Computed values

Ge2SbGaTe5 in P3m1 (+3% biaxial strain in the (0001) plane, other dimensions held) was studied in rev-vdW-DF2, where its strain energy Es equals 14.18 meV atom⁻¹ and its mean in-plane normal stress in the tension-positive convention equals 2.538 GPa.